According to PBE, monoclinic Lu$_{2}$Si$_{2}$O$_{7}$ (110) (C2/m, #12) (15.9 Å film) (remark: doubtful: it includes the strain energy of another functional's geometry) has a surface formation energy of 0.9 J m-2.